DFT results

crystal & method & remark & result \\
\hline
amorphous silicon aluminum hafnium oxide (Al/(Si+Al+Hf) = 0.42, Hf/(Si+Al+Hf) = 0.13) & r²SCAN+rVV10 & a learned potential made the glass & specific heat capacity in the harmonic approximation at 100 K 0.202 J/(g K); specific heat capacity in the harmonic approximation at 150 K 0.324 J/(g K); specific heat capacity in the harmonic approximation at 200 K 0.427 J/(g K); specific heat capacity in the harmonic approximation at 250 K 0.513 J/(g K); specific heat capacity in the harmonic approximation at room temperature 0.582 J/(g K); specific heat capacity in the harmonic approximation at 400 K 0.682 J/(g K) \\
amorphous Si50N39H11 at 2.552 g/cm³ & r²SCAN+rVV10 & a learned potential made the glass & specific heat capacity in the harmonic approximation at 500 K 0.986 J/(g K); specific heat capacity in the harmonic approximation at 600 K 1.05 J/(g K) \\
amorphous indium zinc aluminum oxide (Zn/(In+Zn+Al) = 0.29, Al/(In+Zn+Al) = 0.14) & r²SCAN+rVV10 & a learned potential made the glass & specific heat capacity in the harmonic approximation at 500 K 0.484 J/(g K); specific heat capacity in the harmonic approximation at 600 K 0.498 J/(g K) \\
amorphous Se-Ge (21 at.% Ge, balance Se) & r²SCAN+rVV10 & a learned potential made the glass & specific heat capacity in the harmonic approximation at 500 K 0.315 J/(g K); specific heat capacity in the harmonic approximation at 600 K 0.317 J/(g K) \\
amorphous Se-P (12 at.% P, balance Se) & r²SCAN+rVV10 & a learned potential made the glass & specific heat capacity in the harmonic approximation at 100 K 0.234 J/(g K); specific heat capacity in the harmonic approximation at 150 K 0.277 J/(g K); specific heat capacity in the harmonic approximation at 200 K 0.299 J/(g K); specific heat capacity in the harmonic approximation at 250 K 0.312 J/(g K); specific heat capacity in the harmonic approximation at room temperature 0.320 J/(g K); specific heat capacity in the harmonic approximation at 400 K 0.329 J/(g K) \\
amorphous B$_{0.505}$C$_{0.084}$N$_{0.411}$:H (5 at.% H, ρ = 3.013 g/cm³) & r²SCAN+rVV10 & a learned potential made the glass; the glass is under strong stress & specific heat capacity in the harmonic approximation at 100 K 0.0899 J/(g K); specific heat capacity in the harmonic approximation at 150 K 0.234 J/(g K); specific heat capacity in the harmonic approximation at 200 K 0.416 J/(g K); specific heat capacity in the harmonic approximation at 250 K 0.609 J/(g K); specific heat capacity in the harmonic approximation at room temperature 0.796 J/(g K); specific heat capacity in the harmonic approximation at 400 K 1.11 J/(g K) \\
amorphous scandium yttrium oxide (Sc$_{0.5}$Y$_{0.5}$O$_{1.5}$) & r²SCAN+rVV10 & a learned potential made the glass & specific heat capacity in the harmonic approximation at 500 K 0.623 J/(g K); specific heat capacity in the harmonic approximation at 600 K 0.641 J/(g K) \\
amorphous AlHfON (20.9 at.% Al, 16.4 at.% Hf, 59.5 at.% O and 3.1 at.% N) & r²SCAN+rVV10 & a learned potential made the glass & specific heat capacity in the harmonic approximation at 500 K 0.477 J/(g K); specific heat capacity in the harmonic approximation at 600 K 0.497 J/(g K) \\
amorphous tantalum titanium lanthanum niobium oxide (Ti/(Ta+Ti+La+Nb) = 0.24, La/(Ta+Ti+La+Nb) = 0.15, Nb/(Ta+Ti+La+Nb) = 0.11) & r²SCAN+rVV10 & a learned potential made the glass & specific heat capacity in the harmonic approximation at 500 K 0.422 J/(g K); specific heat capacity in the harmonic approximation at 600 K 0.437 J/(g K) \\
amorphous niobium titanium oxide (Ti/(Nb+Ti) = 0.43) & r²SCAN+rVV10 & a learned potential made the glass & specific heat capacity in the harmonic approximation at 100 K 0.213 J/(g K); specific heat capacity in the harmonic approximation at 150 K 0.331 J/(g K); specific heat capacity in the harmonic approximation at 200 K 0.424 J/(g K); specific heat capacity in the harmonic approximation at 250 K 0.493 J/(g K); specific heat capacity in the harmonic approximation at room temperature 0.545 J/(g K); specific heat capacity in the harmonic approximation at 400 K 0.613 J/(g K) \\
amorphous gallium silicon tungsten oxide (Si/(Ga+Si+W) = 0.3, W/(Ga+Si+W) = 0.19) & r²SCAN+rVV10 & a learned potential made the glass & specific heat capacity in the harmonic approximation at 100 K 0.195 J/(g K); specific heat capacity in the harmonic approximation at 150 K 0.286 J/(g K); specific heat capacity in the harmonic approximation at 200 K 0.357 J/(g K); specific heat capacity in the harmonic approximation at 250 K 0.414 J/(g K); specific heat capacity in the harmonic approximation at room temperature 0.459 J/(g K); specific heat capacity in the harmonic approximation at 400 K 0.523 J/(g K) \\
amorphous In34Sn29Zn29Zr8 oxide & r²SCAN+rVV10 & a learned potential made the glass & specific heat capacity in the harmonic approximation at 100 K 0.177 J/(g K); specific heat capacity in the harmonic approximation at 150 K 0.259 J/(g K); specific heat capacity in the harmonic approximation at 200 K 0.321 J/(g K); specific heat capacity in the harmonic approximation at 250 K 0.367 J/(g K); specific heat capacity in the harmonic approximation at room temperature 0.399 J/(g K); specific heat capacity in the harmonic approximation at 400 K 0.439 J/(g K) \\
amorphous silicon aluminum boron magnesium oxide (Al/(Si+Al+B+Mg) = 0.28, B/(Si+Al+B+Mg) = 0.2, Mg/(Si+Al+B+Mg) = 0.17) & r²SCAN+rVV10 & a learned potential made the glass & specific heat capacity in the harmonic approximation at 100 K 0.275 J/(g K); specific heat capacity in the harmonic approximation at 150 K 0.442 J/(g K); specific heat capacity in the harmonic approximation at 200 K 0.583 J/(g K); specific heat capacity in the harmonic approximation at 250 K 0.701 J/(g K); specific heat capacity in the harmonic approximation at room temperature 0.798 J/(g K); specific heat capacity in the harmonic approximation at 400 K 0.943 J/(g K) \\
amorphous AlSiON (28.4 at.% Al, 12.8 at.% Si, 40 at.% O and 18.8 at.% N) & r²SCAN+rVV10 & a learned potential made the glass & specific heat capacity in the harmonic approximation at 100 K 0.210 J/(g K); specific heat capacity in the harmonic approximation at 150 K 0.377 J/(g K); specific heat capacity in the harmonic approximation at 200 K 0.527 J/(g K); specific heat capacity in the harmonic approximation at 250 K 0.654 J/(g K); specific heat capacity in the harmonic approximation at room temperature 0.757 J/(g K); specific heat capacity in the harmonic approximation at 400 K 0.903 J/(g K) \\
Mo-Si-Ta glass (32 at.% Si and 18 at.% Ta, balance Mo) & r²SCAN & a learned potential made the glass & specific heat capacity in the harmonic approximation at 100 K 0.146 J/(g K); specific heat capacity in the harmonic approximation at 150 K 0.196 J/(g K); specific heat capacity in the harmonic approximation at 200 K 0.224 J/(g K); specific heat capacity in the harmonic approximation at 250 K 0.241 J/(g K); specific heat capacity in the harmonic approximation at room temperature 0.251 J/(g K); specific heat capacity in the harmonic approximation at 400 K 0.262 J/(g K) \\
amorphous Si$_{0.812}$N$_{0.188}$:H (15 at.% H, ρ = 2.211 g/cm³) & r²SCAN+rVV10 & a learned potential made the glass & specific heat capacity in the harmonic approximation at 100 K 0.282 J/(g K); specific heat capacity in the harmonic approximation at 150 K 0.454 J/(g K); specific heat capacity in the harmonic approximation at 200 K 0.592 J/(g K); specific heat capacity in the harmonic approximation at 250 K 0.697 J/(g K); specific heat capacity in the harmonic approximation at room temperature 0.776 J/(g K); specific heat capacity in the harmonic approximation at 400 K 0.882 J/(g K) \\
amorphous Si70Zn24Al6 oxide & r²SCAN+rVV10 & a learned potential made the glass & specific heat capacity in the harmonic approximation at 500 K 0.846 J/(g K); specific heat capacity in the harmonic approximation at 600 K 0.896 J/(g K) \\
amorphous hafnium lanthanum aluminum zirconium oxide (La/(Hf+La+Al+Zr) = 0.31, Al/(Hf+La+Al+Zr) = 0.15, Zr/(Hf+La+Al+Zr) = 0.12) & r²SCAN+rVV10 & a learned potential made the glass & specific heat capacity in the harmonic approximation at 500 K 0.385 J/(g K); specific heat capacity in the harmonic approximation at 600 K 0.397 J/(g K) \\
amorphous Te-Ge (46 at.% Ge, balance Te) & r²SCAN+rVV10 & a learned potential made the glass & specific heat capacity in the harmonic approximation at 100 K 0.194 J/(g K); specific heat capacity in the harmonic approximation at 150 K 0.218 J/(g K); specific heat capacity in the harmonic approximation at 200 K 0.229 J/(g K); specific heat capacity in the harmonic approximation at 250 K 0.234 J/(g K); specific heat capacity in the harmonic approximation at room temperature 0.237 J/(g K); specific heat capacity in the harmonic approximation at 400 K 0.240 J/(g K) \\
amorphous Si-Zr-O (cation ratio Si:Zr = 90:10) & r²SCAN+rVV10 & a learned potential made the glass; the cells have voids & specific heat capacity in the harmonic approximation at 500 K 0.890 J/(g K); specific heat capacity in the harmonic approximation at 600 K 0.948 J/(g K) \\
amorphous Ge-Te-Se (32 at.% Te and 29 at.% Se, balance Ge) & r²SCAN+rVV10 & a learned potential made the glass & specific heat capacity in the harmonic approximation at 100 K 0.199 J/(g K); specific heat capacity in the harmonic approximation at 150 K 0.231 J/(g K); specific heat capacity in the harmonic approximation at 200 K 0.247 J/(g K); specific heat capacity in the harmonic approximation at 250 K 0.255 J/(g K); specific heat capacity in the harmonic approximation at room temperature 0.259 J/(g K); specific heat capacity in the harmonic approximation at 400 K 0.264 J/(g K) \\
amorphous TaSi (atomic ratio Ta:Si = 60:40) & r²SCAN & a learned potential made the glass & specific heat capacity in the harmonic approximation at 100 K 0.115 J/(g K); specific heat capacity in the harmonic approximation at 150 K 0.149 J/(g K); specific heat capacity in the harmonic approximation at 200 K 0.169 J/(g K); specific heat capacity in the harmonic approximation at 250 K 0.180 J/(g K); specific heat capacity in the harmonic approximation at room temperature 0.188 J/(g K); specific heat capacity in the harmonic approximation at 400 K 0.196 J/(g K) \\
amorphous AlMgBSiON (25.7 at.% Al, 7.2 at.% Mg, 5.9 at.% B, 3.4 at.% Si, 50.9 at.% O and 6.9 at.% N) & r²SCAN+rVV10 & a learned potential made the glass & specific heat capacity in the harmonic approximation at 500 K 1.05 J/(g K); specific heat capacity in the harmonic approximation at 600 K 1.11 J/(g K) \\
amorphous W64Y36 & r²SCAN & a learned potential made the glass; the alloy has partly unmixed & specific heat capacity in the harmonic approximation at 100 K 0.126 J/(g K); specific heat capacity in the harmonic approximation at 150 K 0.146 J/(g K); specific heat capacity in the harmonic approximation at 200 K 0.155 J/(g K); specific heat capacity in the harmonic approximation at 250 K 0.159 J/(g K); specific heat capacity in the harmonic approximation at room temperature 0.161 J/(g K); specific heat capacity in the harmonic approximation at 400 K 0.164 J/(g K) \\